Computed values

## Bi2 Sn2 Te5 (space group P3̄m1)
r²SCAN+rVV10 results
magnetic moment per atom: 0.00 μ_B/atom

## Ca1 N2 Zn2 (space group P3̄m1)
r²SCAN+rVV10 results
magnetic moment per atom: 0.00 μ_B/atom

## In2 O7 V2 (space group C2/m)
r²SCAN+U results
remark: the magnetic order is undecided
magnetic moment per atom: 0.18 μ_B/atom

## Cd1 Cl3 Li1 (space group C2/m)
r2SCAN meta-GGA results
magnetic moment per atom: 0.00 μ_B/atom

## defect chalcopyrite CdGa₂Te₄
r2SCAN meta-GGA results
magnetic moment per atom: 0.00 μ_B/atom

## CaFeO(AsO4) (space group P212121)
HSE06 hybrid DFT results
magnetic moment per atom: 0.00 μ_B/atom

## Cd1 Mn3 Pd12 (space group P4/mmm)
r2SCAN meta-GGA results
remark: the magnetic order is undecided
magnetic moment per atom: 0.00 μ_B/atom

## Al2 S1 Se2 (space group Cc)
r2SCAN meta-GGA results
magnetic moment per atom: 0.00 μ_B/atom

## Li2 Mo4 O13 (space group P1̄)
r²SCAN+U results
magnetic moment per atom: 0.00 μ_B/atom

## Ge1 In4 Sb2 Te1 (space group I4̄2m)
DFT (PBEsol) results
magnetic moment per atom: 0.00 μ_B/atom

## Ba1 Fe2 O14 P4 (space group P1̄)
r²SCAN+U results
magnetic moment per atom: 0.00 μ_B/atom

## H4 Mn1 Pd5 (space group Cmmm)
r2SCAN meta-GGA results
magnetic moment per atom: 0.00 μ_B/atom

## Ta3 W13 (space group Amm2)
r2SCAN meta-GGA results
magnetic moment per atom: 0.00 μ_B/atom

## Co2 Nb1 Pd1 (space group R3̄m)
r2SCAN meta-GGA results
magnetic moment per atom: 0.00 μ_B/atom

## CClF3 (space group Cmc21)
rev-vdW-DF2 results
magnetic moment per atom: 0.00 μ_B/atom

## alpha-SrSiO₃ (space group C2/c)
r2SCAN meta-GGA results
magnetic moment per atom: 0.00 μ_B/atom

## Ca1 Cu4 Sn1 (space group F4̄3m)
r2SCAN meta-GGA results
magnetic moment per atom: 0.00 μ_B/atom

## RaFeO3 (space group P4/mbm)
r2SCAN meta-GGA results
magnetic moment per atom: 0.00 μ_B/atom

## Lu1 O8 P2 Y1 (space group I4̄m2)
r2SCAN meta-GGA results
magnetic moment per atom: 0.00 μ_B/atom

## Ge1 Sc4 Se3 (space group I4/mmm)
r²SCAN+rVV10 results
magnetic moment per atom: 0.00 μ_B/atom

## Ni1 Sc2 (space group Fd3̄m)
r2SCAN meta-GGA results
magnetic moment per atom: 0.00 μ_B/atom

## Cd1 Rh4 Sc3 (space group R3̄m)
r2SCAN meta-GGA results
magnetic moment per atom: 0.00 μ_B/atom

## La5 Sb1 Te5 (space group C2/m)
r²SCAN+rVV10 results
magnetic moment per atom: 0.00 μ_B/atom

## Al1 Hf1 Pt1 (space group P6̄2c)
r2SCAN meta-GGA results
magnetic moment per atom: 0.00 μ_B/atom

## Ca2Zn3Sn6 (space group Cmcm)
r2SCAN meta-GGA results
magnetic moment per atom: 0.00 μ_B/atom

## CsCl-type MgPd (space group Pm3̄m)
r2SCAN meta-GGA results
magnetic moment per atom: 0.00 μ_B/atom

## C2 Lu1 Ni1 (space group Cm)
r2SCAN meta-GGA results
magnetic moment per atom: 0.00 μ_B/atom

## CuSbS (space group Pnma)
r²SCAN+rVV10 results
magnetic moment per atom: 0.00 μ_B/atom

## Hf2 Mn1 Si2 (space group P4/mbm)
r2SCAN meta-GGA results
magnetic moment per atom: 0.52 μ_B/atom

## Na2 Se3 Sn1 (space group P2₁/c)
r²SCAN+rVV10 results
magnetic moment per atom: 0.00 μ_B/atom

## Cu2BeSiTe4 (space group I-42m)
r2SCAN meta-GGA results
magnetic moment per atom: 0.00 μ_B/atom

## Ni3 P4 Zr2 (space group P4̄m2)
r2SCAN meta-GGA results
magnetic moment per atom: 0.00 μ_B/atom